First-principles data

ordered Co5Mo0.5W0.5Si4 (I4/mmm) by MACE-MPA-0 (machine-learned potential) => volume 10.9 Å³ per atom
ZrSnO4 (C2/c), (010) surface, 10.6 Å film by HSE06 => calculated band gap 4.87 eV
Rb2SnSrTe4 (I-42m) by r²SCAN+SOC => calculated band gap 1.44 eV
InAlSe3, neutral Se vacancy (next to 1 Al) in a sheet, 45-atom cell by HSE06 (remark: doubtful) => ionization potential 6.60 eV
As4BaGa2MgSr (Cm) by OFR2 => calculated band gap 0.00 eV
Ge2NiTa3Zr3 (P-62m) by OFR2 => density of states within about 0.4 eV of the Fermi level 0.605 states/eV per atom
S6Sn2Zr (P-31m), arsenic replacing sulfur (As_S), 1/18 substitution by r²SCAN+D3(BJ) => calculated widest gap near the Fermi level 0.571 eV, calculated gap between filled and empty levels 0.571 eV
Sr5Tl3 (Fmmm) by mTASK => density of states within about 0.4 eV of the Fermi level 0.827 states/eV per atom
Al5InSb6 (Pm) by HSE03 => calculated widest gap near the Fermi level 1.510 eV, calculated gap between filled and empty levels 1.510 eV
Ge2MgO3 (C2/m) by PBEsol => onset of strong absorption (10 per μm) 2.653 eV, reflectance at 589 nm 20.76 %, refractive index at 589 nm 2.674, extinction coefficient at 589 nm 0.007, refractive index at 193 nm 1.910, extinction coefficient at 193 nm 1.175
Ir8Ti (I4/mmm), (110) surface, 23.0 Å slab by r2SCAN => surface energy 2.93 J/m²
CIrV2 (P63/mmc), (11-20) surface, 4.2 Å slab by r2SCAN => density of states within about 0.2 eV of the Fermi level 0.833 states/eV per atom
CrRhV4 (P2/m) by r2SCAN => lattice constant a 4.153 Å, lattice constant b 4.168 Å, lattice constant c 4.931 Å, density 7.692 g/cm³, mean distance to the nearest neighbour 2.551 Å, mean distance from V to its 8 nearest neighbours 2.558 Å
PbSe5Sr4 (I4/m) by PBEsol => hole mass (harmonic mean over directions) 0.360 m_e, shear modulus (Hill average) 28.01 GPa, Young's modulus (Hill average) 70.10 GPa, elastic constant C11 100.7 GPa, elastic constant C12 25.05 GPa
MnRhSnTi (F-43m), neutral tin monovacancy (V_Sn), 32 atoms per supercell by PBEsol (remark: doubtful: the moment doesn't fit the electron count, so bands are partly filled on this k-mesh) => net spin moment of the cell 3.778 μB, largest spin moment on one atom 1.285 μB
Hf2ZrS4Se2, sheet by PBEsol => ionization potential 6.00 eV
Bi2Pd (Fm-3m), (110) surface, 14.3 Å slab by r²SCAN+SOC (remark: doubtful) => density of states within about 0.2 eV of the Fermi level 0.468 states/eV per atom
Fe2Pd2Ni5 (C2/m) by EAM (force field) => volume 12.1 Å³ per atom
ordered Hf0.6Ti0.4S2 (C2/m) by r²SCAN+D3(BJ) => volume 21.1 Å³ per atom
MgPd4Sb3Sr2 (P-4m2), neutral palladium monovacancy (V_Pd) (site 1 of 3), 30 atoms per supercell by HSE06 => density of states within about 0.4 eV of the Fermi level 0.350 states/eV per atom
CuNb2O6 (P-1), (100) surface, 14.6 Å film by HLE16 (remark: not the ground state) => largest spin moment on one atom 0.500 μB
AgAlLa4 (P4/mmm), neutral aluminum antisite on the lanthanum site (Al_La) (next to 4 Ag, 1 Al and 9 La), 24 atoms per supercell by BEEF-vdW => density of states within about 0.4 eV of the Fermi level 1.222 states/eV per atom
AgAuSr (P-6m2), (11-20) surface, 4.7 Å slab by LDA => surface energy 1.18 J/m²
TiMoNi2Al4 (Pmm2) by LDA => density of states within about 0.4 eV of the Fermi level 0.681 states/eV per atom
FrI2K (R-3m) by HISS+SOC => calculated band gap 4.55 eV
Ge3LaNi (I4mm) by PBEsol+DMFT => largest lasting moment of a d shell in the paramagnet 0.023 μB, largest instantaneous moment of a d shell 0.978 μB, mass enhancement of the quasiparticles 1.052
Ni6Mn5Fe (C2/m) by PBEsol (remark: doubtful) => formation energy 0.04 eV per atom
AcMnOTe2 (C2/m), neutral actinium self-interstitial (Ac_i), supercell size: 30 atoms, reference: pure elements by r²SCAN+rVV10 (remark: not the ground state; doubtful: it includes the strain energy of another functional's geometry) => formation energy -0.24 eV
NiPtSr6 (P312) by HSE06 (remark: doubtful: the average over energy may be far from the value at the Fermi level itself, and can even change the other way) => density of states within about 0.4 eV of the Fermi level 0.546 states/eV per atom
MgCdZnO3 (P63mc), neutral Zn-on-Mg antisite, 48-atom cell by r2SCAN => mean outward shift of the defect site's first shell of neighbours 0.009 Å, largest shift of a host atom 0.012 Å
Sr2CaCu2 (P4/mbm), Y substituting for Ca, 1 in 6 by WC (remark: doubtful: it includes the strain energy of another functional's geometry) => substitution energy 0.31 eV
Ca5Ge3O (Fmmm), gallium replacing germanium (Ga_Ge) (site 3 of 3), 1/12 substitution by LDA => density of states within about 0.4 eV of the Fermi level 0.536 states/eV per atom